{"compound": "glassy InGaZnO4", "system": "O atom (bonded to 2 In and 1 Ga; 3.59 Å from the defect) at interstitial H (charge +1; as a hydroxyl; nearest metals In at 2.5 Å, In at 2.7 Å, Ga at 2.7 Å, Ga at 2.9 Å and In at 3.1 Å)", "method": "DFT-r2SCAN", "remark": "not checked against measurements; a learned potential made the glass; without the cell's charged background, about 0.2 eV higher per unit of positive charge; with the core hole its sign may differ", "O 1s XPS binding energy shift (initial-state approximation) referenced to the mean of all O sites in the defect-free film [eV]": -0.11, "ΔE_B(O 1s, initial state) with respect to the same site in the defect-free cell [eV]": 0.04}